Calculated properties

When Ga substituting for Al in hcp Al (P63/mmc) (1 in 48) is calculated with r2SCAN-L, the N(E) within ~0.4 eV of E_F is 0.432 states/eV per atom.

When ScZr2Al (P4/mmm) is calculated with rev-vdW-DF2, the N(E) within ~0.4 eV of E_F is 0.959 states/eV per atom.

We ran vdW-DF-C09 on CoCuAl4 (P3m1) and found that its N(E) within ~0.4 eV of E_F is 0.500 states/eV per atom, its spin polarization P close to the Fermi level is -14.23 % and its largest on-site spin moment is 0.555 μ_B.

When La4PdNi (P4/mcc) is calculated with HSE06 hybrid DFT, the N(E) within ~0.4 eV of E_F is 0.913 states/eV per atom.

We ran HSE06 hybrid DFT on Zr11ScNb2Rh10 (Cm) and found that its N(E) within ~0.4 eV of E_F is 0.528 states/eV per atom.

We ran r2SCAN meta-GGA on a neutral vacancy on the chromium sublattice (V_Cr) (15-fold site) in Cr3CAs (Cmcm) (30-site supercell) (remark: not the ground state; doubtful: the cells may be in different spin or electronic states, so their differences needn't come from the stated change) and found that its N(E) within ~0.4 eV of E_F is 0.674 states/eV per atom, its spin polarization P close to the Fermi level is 5.68 %, its net spin magnetic moment per cell is 6.081 μ_B and its largest on-site spin moment is 2.127 μ_B.

We ran HISS on PtPd3Ni4Si8 (Pm) and found that its N(E) within ~0.4 eV of E_F is 0.197 states/eV per atom.

When CaPd2NiGa4 (R-3m) is calculated with vdW-DF2, the N(E) within ~0.4 eV of E_F is 0.389 states/eV per atom.

We ran DFT-LDA on antimony on the tin site (Sb_Sn) in Ba3Pt4Sn4 (I-43m) (dopant: Sb, 12.5%) and found that its N(E) within ~0.4 eV of E_F is 0.575 states/eV per atom.

We ran rMS-RPBEl on a neutral vacancy on the antimony sublattice (V_Sb) (5-fold site) in CaSb3 (C2/m) (32-site supercell) and found that its N(E) within ~0.4 eV of E_F is 0.247 states/eV per atom.

When BaSrPd2Ga2 (P-3m1) is calculated with r2SCAN+SOC, the N(E) within ~0.4 eV of E_F is 0.701 states/eV per atom.

We ran DFT (PBEsol) on vanadium on the titanium site in TiTa4Mo5 (P4/mmm) (1/4 substitution) and found that its N(E) within ~0.4 eV of E_F is 0.879 states/eV per atom.

When indium on the magnesium site (In_Mg) in BaMgAg (Pnma) (1/8 substitution) is calculated with HSE06 hybrid DFT, the N(E) within ~0.4 eV of E_F is 0.578 states/eV per atom.

We ran r2SCAN meta-GGA on Pt substituting for Ni (4-fold site) in Ni2VS4 (Imma) (1 in 8) (remark: doubtful) and found that its N(E) within ~0.4 eV of E_F is 0.430 states/eV per atom, its spin polarization P close to the Fermi level is 34.63 %, its net spin magnetic moment per cell is 4.957 μ_B and its largest on-site spin moment is 1.429 μ_B.

We ran HSE06 hybrid DFT on a neutral vacancy on the carbon sublattice (V_C) (next to 4 Hf and 2 Ti) in HfTi4C5 (I4/mmm) (50-site supercell) and found that its N(E) within ~0.4 eV of E_F is 0.108 states/eV per atom.

When indium on the iron site (In_Fe) in L10 NiFe (P4/mmm) (1/16 substitution) is calculated with r2SCAN+rVV10, the N(E) within ~0.4 eV of E_F is 0.617 states/eV per atom, the spin polarization P close to the Fermi level is -53.18 %, the net spin magnetic moment per cell is 53.05 μ_B and the largest on-site spin moment is 3.023 μ_B.

We ran DFT (PBEsol) on magnesium on the silver site (Mg_Ag) (site 2 of 3) in Ag5Cu4 (C2/m) (1/20 substitution) and found that its N(E) within ~0.4 eV of E_F is 0.294 states/eV per atom.

When germanium on the silicon site (Ge_Si) in Pt2ZnSi2 (C2/m) (dopant: Ge, 12.5%) is calculated with r2SCAN meta-GGA, the N(E) within ~0.4 eV of E_F is 0.259 states/eV per atom.

We ran WC on cadmium on the silicon site (Cd_Si) in fluorite-type cobalt disilicide (Fm-3m) (dopant: Cd, 25%) and found that its N(E) within ~0.4 eV of E_F is 0.591 states/eV per atom.

When silicon on the aluminum site (Si_Al) (site 2 of 4) in Mo3Al8 (C2/m) (1/24 substitution) is calculated with SG4, the N(E) within ~0.4 eV of E_F is 0.225 states/eV per atom.

We ran r2SCAN meta-GGA on gallium on the indium site (Ga_In) (site 1 of 2) in InBP2 (P3m1) (1/8 substitution) and found that its N(E) within ~0.4 eV of E_F is 0.094 states/eV per atom.

When a neutral vacancy on the antimony sublattice (V_Sb) (site 1 of 3) in Ca2Pd3AgSb4 (P-4m2) (30-site supercell) is calculated with DFT-LDA, the N(E) within ~0.4 eV of E_F is 0.438 states/eV per atom.

When TiSnPt2Se8 (P-1) is calculated with HSE12s, the N(E) within ~0.4 eV of E_F is 0.140 states/eV per atom.

We ran WC on a neutral aluminum antisite on the platinum site (Al_Pt) (site 2 of 3) in Sr2Pt4CuAl3 (P-4m2) (30-site supercell) and found that its N(E) within ~0.4 eV of E_F is 0.423 states/eV per atom.

We ran HSE06 hybrid DFT on Ti2Pt2S5O3 (Cm) and found that its N(E) within ~0.4 eV of E_F is 0.060 states/eV per atom.

We ran r2SCAN meta-GGA on Nb substituting for Zr in ZrTa2AlC2 (P63/mmc) (1 in 8) and found that its N(E) within ~0.4 eV of E_F is 0.274 states/eV per atom.

We ran r2SCAN+D3(BJ)-ATM on a neutral C vacancy in Sc4CSe3 (Cmmm) (32-atom cell) and found that its N(E) within ~0.4 eV of E_F is 0.401 states/eV per atom.

When Mn3Co7Pt2 (Pm) is calculated with DFT (PBEsol) (remark: doubtful), the N(E) within ~0.4 eV of E_F is 1.354 states/eV per atom, the spin polarization P close to the Fermi level is 47.95 % and the largest on-site spin moment is 2.758 μ_B.

We ran r2SCAN+SOC on NbSi2 (P3112) and found that its N(E) within ~0.4 eV of E_F is 0.301 states/eV per atom.

When tungsten on the molybdenum site (W_Mo) in TiMoCoAl (F-43m) (1/8 substitution) is calculated with OFR2, the N(E) within ~0.4 eV of E_F is 0.867 states/eV per atom, the spin polarization P close to the Fermi level is -6.95 %, the net spin magnetic moment per cell is 26.63 μ_B and the largest on-site spin moment is 1.571 μ_B.

We ran rev-vdW-DF2 on zinc on the copper site (Zn_Cu) (site 2 of 2) in Cu3SbTe4 (I-42m) (1/12 substitution) and found that its N(E) within ~0.4 eV of E_F is 0.408 states/eV per atom.

When Ag6SiGeTe8 (Pm) is calculated with DFT (PBEsol), the N(E) within ~0.4 eV of E_F is 0.472 states/eV per atom and the mixing energy relative to Ag3SiTe4 and Ag3GeTe4 in the Pmn21 structure is 0.241 meV per atom.